First-principles data

With r2SCAN, we obtain for VCuCl2F (P2/m, monoclinic) (remark: not the ground state) a ρ of 3.772 g/cc, an avg. NN distance rNN of 2.251 Å, a unit-cell edge length a of 4.018 Å, a length of lattice vector b of 3.474 Å, a unit cell dimension c of 6.676 Å and a β angle of the conventional unit cell of 105.1 deg. Calculations on Pd4GeSi3 (Pm) with PBE yield a ρ of 7.836 g/cc, an avg. NN distance rNN of 2.471 Å, a unit-cell edge length a of 5.729 Å, a length of lattice vector b of 3.454 Å, a unit cell dimension c of 6.239 Å and a β angle of the conventional unit cell of 90.03 deg. With LDA, we obtain for BaGd (Pm-3m) a ρ of 6.350 g/cc, an avg. NN distance rNN of 3.685 Å, a unit-cell edge length a of 4.255 Å and an avg. NN distance at the Ba site (8 neighbors) of 3.685 Å. With r2SCAN, we obtain for V4C2AsCl (P-6m2, hexagonal) a ρ of 5.809 g/cc, an avg. NN distance rNN of 2.183 Å, a unit-cell edge length a of 3.116 Å, a unit cell dimension c of 11.49 Å and an avg. NN distance at the V site (3 neighbors) of 2.056 Å. With PBEsol, we obtain for LaAg (Pm-3m, cubic) a ρ of 7.756 g/cc, an avg. NN distance rNN of 3.250 Å, a unit-cell edge length a of 3.752 Å and an avg. NN distance at the Ag site (8 neighbors) of 3.250 Å. Measurements on it find a = 3.814 Å (CsCl type, polycrystal, 298 K, X-ray diffraction). With PBEsol, we obtain for Ba2TiSnO6 (Fm-3m, cubic) a ρ of 6.672 g/cc, an avg. NN distance rNN of 2.166 Å, a unit-cell edge length a of 8.117 Å and an avg. NN distance at the Ba site (12 neighbors) of 2.870 Å. Calculations on ordered YGa0.5Al0.5N2 (Imma, orthorhombic) (Imma order with 46% unlike pairs) with PBEsol yield a ρ of 5.939 g/cc, an avg. NN distance rNN of 2.211 Å, a unit-cell edge length a of 6.359 Å, a length of lattice vector b of 6.415 Å and a unit cell dimension c of 9.062 Å. With r²SCAN+D3(BJ), we obtain for Au5HCl4 (I4/mmm) a ρ of 7.927 g/cc, an avg. NN distance rNN of 2.188 Å, a unit-cell edge length a of 10.88 Å, a unit cell dimension c of 3.990 Å and an avg. NN distance at the Cl site (2 neighbors) of 2.439 Å. Calculations on La2CoAlO6 (P4/mmm, tetragonal) with PBE yield a ρ of 6.830 g/cc, an avg. NN distance rNN of 2.065 Å, a unit-cell edge length a of 3.824 Å, a unit cell dimension c of 7.643 Å and an avg. NN distance at the Co site (6 neighbors) of 1.913 Å. With PBE, we obtain for MoH (P42/mmc) a ρ of 8.473 g/cc, an avg. NN distance rNN of 1.835 Å, a unit-cell edge length a of 2.958 Å, a unit cell dimension c of 4.344 Å and an avg. NN distance at the Mo site (4 neighbors) of 1.835 Å. Calculations on KLaZr2O6 (Imm2, orthorhombic) with PBE yield a ρ of 5.336 g/cc, an avg. NN distance rNN of 2.181 Å, a unit-cell edge length a of 5.900 Å, a length of lattice vector b of 8.219 Å, a unit cell dimension c of 5.858 Å and a d_min(Zr–any atom) of 2.073 Å. With PBEsol, we obtain for SiO2 (P6222) a ρ of 2.404 g/cc, an avg. NN distance rNN of 1.617 Å, a unit-cell edge length a of 5.083 Å, a unit cell dimension c of 5.563 Å and a d_min(Si–any atom) of 1.617 Å. In experiments on it, the density is 2.53 g/cm³ (β-quartz) and a = 5.01, c = 5.446 Å (β-quartz). With PBE, we obtain for KZn4BiO3 (P-6m2) a ρ of 5.301 g/cc, an avg. NN distance rNN of 2.169 Å, a unit-cell edge length a of 6.547 Å, a unit cell dimension c of 4.705 Å and an avg. NN distance at the Bi site (6 neighbors) of 2.912 Å. With PBEsol, we obtain for fcc Y a ρ of 4.805 g/cc, an avg. NN distance rNN of 3.516 Å, a unit-cell edge length a of 4.972 Å and an avg. NN distance at the Y site (12 neighbors) of 3.516 Å. As measured, Y (P63/mmc) has a density of 4469 kg/m³, or 4.469 g/cm³ (293 K). With PBE, we obtain for ZrSiS4 (Cmmm, orthorhombic) a ρ of 3.385 g/cc, an avg. NN distance rNN of 2.372 Å, a unit-cell edge length a of 8.294 Å, a length of lattice vector b of 8.448 Å, a unit cell dimension c of 3.466 Å and an average distance from the S site to its first coordination shell of 2.339 Å. With PBEsol, we obtain for HfCrC (P3m1, trigonal) a ρ of 10.71 g/cc, an avg. NN distance rNN of 2.077 Å, a unit-cell edge length a of 3.035 Å, a unit cell dimension c of 4.715 Å and an avg. NN distance at the Cr site (3 neighbors) of 1.998 Å.